1. gaseous Si(O)H(OH)⁻, doublet, anion of: hydrido(hydroxo)oxosilicon: ωB97X-D3(BJ) Hirshfeld spin population on the lone H on the central Si 0.10, Hirshfeld spin population on the hydroxo ligand 0.08